(010) TiSc₅As₆ surface [C2/m], 5.7 Å film; r2SCAN+SOC (remark: doubtful: it includes the strain energy of another functional's geometry); specific surface energy 1.51 J m⁻²
(100) GaIr₂LaGe surface [P4/nmm], 10.5 Å film; HISS (remark: doubtful: it includes the strain energy of another functional's geometry); specific surface energy 1.52 J m⁻²
(110) Co₃Ir₄Ru surface [P4/mmm], 7.5 Å film; DFT (PBEsol); specific surface energy 3.26 J m⁻²
(110) ZnMg₅O₆ surface [P-4m2], 4.0 Å film; rigid-ion Morse (force field); specific surface energy 0.91 J m⁻²
Mg4La2NiAu [Amm2], (010) surface, 11.0 Å film; MACE-MPA-0 (machine-learned potential); specific surface energy 0.85 J m⁻²
(110) AgScCs₂F₆ surface [Fm-3m], 12.6 Å film; GAM (remark: doubtful: it includes the strain energy of another functional's geometry); specific surface energy 0.33 J m⁻²
(001) CoCrP surface [Pnma], 13.1 Å film; r2SCAN meta-GGA (remark: doubtful); specific surface energy 2.08 J m⁻²
(101) GaPdRhBa₂ surface [P4/nmm], 8.5 Å film; HSE06 hybrid DFT (remark: doubtful: it includes the strain energy of another functional's geometry); specific surface energy 0.67 J m⁻²
(100) Nb₂HfN surface [P4/nmm], 8.1 Å film; DFT (PBEsol); specific surface energy 2.56 J m⁻²
(11-20) RhTeS₂ surface [R-3m], 10.6 Å film; r2SCAN+SOC; specific surface energy 0.74 J m⁻²
(10-10) SnCdEu surface [P6₃mc], 8.5 Å film; r2SCAN meta-GGA (remark: doubtful: it includes the strain energy of another functional's geometry); specific surface energy 1.05 J m⁻²
(11-20) AlGa₂Ni₄Y surface [R-3m], 8.0 Å film; DFT (PBEsol); specific surface energy 1.72 J m⁻²